DFT results

With HSE, we obtain for LuTiNbO6 in P3, No. 143 (remark: without LO-TO splitting) a maximum zone-center phonon frequency (no LO-TO splitting) of 773 cm-1.
Calculations on KNi2S3 in R-3m, No. 166 with r²SCAN (remark: without LO-TO splitting) yield a maximum zone-center phonon frequency (no LO-TO splitting) of 377 cm-1.